With r²SCAN, we obtain for As1 Rh1 Sr1 (P213) a volume of 23.2 Å³/atom.

Calculations on Cu1 In1 Ni1 Rh1 (F-43m) with r²SCAN yield a volume of 13.9 Å³/atom.